{"compound": "ScMo2B6", "space_group": "R-3m", "method": "r2SCAN", "cell volume per atom [A^3/atom]": 9.3}
{"compound": "Cs2LiLuCl6", "space_group": "Fm-3m", "method": "r2SCAN+rVV10", "cell volume per atom [A^3/atom]": 27.4}
{"compound": "ScGa3Al2", "space_group": "P4/mmm", "method": "r2SCAN", "cell volume per atom [A^3/atom]": 16.8}
{"compound": "CuAl2-type Zr2Rh", "method": "r2SCAN", "cell volume per atom [A^3/atom]": 19.9}